Simulation summary

Formula & Space group & System & Method & Formation energy E_f [eV] \\
\hline
Sr4Ca3Pd17 & P-43m & neutral Pd vacancy, Pd-rich & r²SCAN & -0.06 \\
AsMg3N & I4/mcm & neutral vacant nitrogen site, nitrogen chemical potential at its upper limit & r²SCAN & 4.29 \\
Hf2KN3 & P63/mmc & neutral vacant nitrogen site, nitrogen chemical potential at its upper limit & r²SCAN & 4.29 \\
Ba9Bi2Te6 & Cmcm & neutral Te vacancy, Te-rich & r2SCAN+rVV10 & 4.54 \\
Mn4Ni4O24TaTi7 & R3 & neutral vacant oxygen site, oxygen chemical potential at its upper limit & r²SCAN & 5.34 \\
MgPt8 & I4/mmm & neutral vacant platinum site, platinum chemical potential at its upper limit & r²SCAN & 0.91 \\
O7PbPdPr2 & Imma & neutral vacant oxygen site, oxygen chemical potential at its upper limit & r²SCAN & 1.84 \\
AlAs2Ca2Li3Se2 & P2/m & neutral vacant selenium site, selenium chemical potential at its upper limit & r2SCAN+rVV10 & 5.09 \\
NaPb2BiSe2S2 & R-3m & neutral Pb vacancy, Pb-rich & r2SCAN+rVV10 & 2.76 \\
GaSe4SiTm2 & P-3m1 & neutral vacant selenium site, selenium chemical potential at its upper limit & r²SCAN & 3.52 \\
Ge4K3O24Sr5Ta4 & P4/mmm & neutral vacant oxygen site, oxygen chemical potential at its upper limit & r²SCAN & 3.64 \\
BiCuS & P1 & neutral Cu vacancy, Cu-rich & r²SCAN & 0.21 \\